Compound, Space group, System, Theory, Remark, Average electron effective mass [m_e]
CsRbSnBr6, F-43m, -, PBEsol, -, 0.32
HgZn2Te3, I-4m2, -, MS1, -, 0.04
Al8AsP3Sb4, "C2, monoclinic", -, rSCAN, doubtful, 0.35
TiInF5, "Imm2, orthorhombic", -, PBEsol, doubtful, 3.18
InLiF3, "P-1, triclinic", -, HSE06, -, 0.82
Sc2AlN3, P21/m, -, r2SCAN, doubtful, 0.34
Ag2SnTe3, Cmc21, -, r2SCAN+D3(BJ), doubtful: the gap is so narrow that the bands may be inverted, 0.05
ZrGeSeTe3, Cmc21, -, HISS+SOC, -, 0.46
InTlK4Cl6, "C2/m, monoclinic", -, r2SCAN+SOC, doubtful, 0.82
Ag2BeSiTe2Se2, "C2, monoclinic", -, LAK, -, 0.18
MoWS3Te, "Pm, monoclinic", -, TASK, doubtful, 0.66
PbAl2S4, P4/nbm, -, mBEEF, -, 0.59
AcCsTe2, "R-3m, rhombohedral", -, PBEsol, -, 0.47
Rb3CsBr4F4, "Amm2, orthorhombic", -, PBEsol, -, 1.07
Sn2Mg2GeO8, "C2, monoclinic", -, PBEsol, -, 0.30
CdPb2O2I2, "C2/m, monoclinic", "sheet, 2-layer-thick film", LDA, -, 0.35
SnGe2Si5, "I-42m, tetragonal", -, mBJ, -, 0.30
HMgOF, "Pmn2_1, orthorhombic", -, HSE06, -, 0.47
Mo2Nb2O11, "R-3m, rhombohedral", -, mTASK, -, 0.71
PdBaO3, "P6_3mc, hexagonal", -, vdW-DF-cx, -, 1.57
Pb2CdBa3Sr2Te8, "C2/m, monoclinic", -, PBEsol, -, 0.16
GaAlTeSe4, "I-4, tetragonal", -, LDA, -, 0.21
SrAs2S6, P-31m, -, HSE12, -, 0.53
AlZn2AgSe4, "I-42m, tetragonal", -, vdW-DF-cx, -, 0.11